Calculated properties

* O'3-NaNiO2 (C2/m): r2SCAN+rVV10 formation energy ΔE_cp relative to the most competing phases -37 meV/atom
* MnZnSi2As4 (I-4): r²SCAN formation energy ΔE_cp relative to the most competing phases 34 meV/atom
* CdMn2O3 (Imm2): r2SCAN+U formation energy ΔE_cp relative to the most competing phases 45 meV/atom
* BiSbPoS2 (P21/c): r2SCAN+rVV10 formation energy ΔE_cp relative to the most competing phases 52 meV/atom
* RbCr2AsTe2 (P-6m2): r2SCAN+rVV10 formation energy ΔE_cp relative to the most competing phases 52 meV/atom
* Cd3AsAt3 (Amm2): r2SCAN+rVV10 formation energy ΔE_cp relative to the most competing phases 15 meV/atom
* RbSrBi (P4/nmm): r²SCAN formation energy ΔE_cp relative to the most competing phases 18 meV/atom
* Ba3Cu2Cd4Ge6 (I4/mmm): r²SCAN formation energy ΔE_cp relative to the most competing phases 10 meV/atom, D(E_F) 0.23 per eV per atom
* Mn2CrI6 (Pnnm): r2SCAN+U+rVV10 formation energy ΔE_cp relative to the most competing phases 60 meV/atom
* EuSO4 (I-42m): r²SCAN formation energy ΔE_cp relative to the most competing phases 14 meV/atom
* BiBeCl5 (C2/c): r2SCAN+rVV10 formation energy ΔE_cp relative to the most competing phases 27 meV/atom
* AuAsTe (Pca21): r2SCAN+D4 formation energy ΔE_cp relative to the most competing phases 28 meV/atom
* InVF6 (Imma): r2SCAN+U formation energy ΔE_cp relative to the most competing phases 23 meV/atom
* Zr4BeP (I422): r²SCAN formation energy ΔE_cp relative to the most competing phases -14 meV/atom
* Rb6(O2)Br4 (C2/c): r2SCAN+rVV10 formation energy ΔE_cp relative to the most competing phases 14 meV/atom
* Nb2Mn3Fe (P63/mmc): r²SCAN formation energy ΔE_cp relative to the most competing phases -6 meV/atom, D(E_F) 0.75 per eV per atom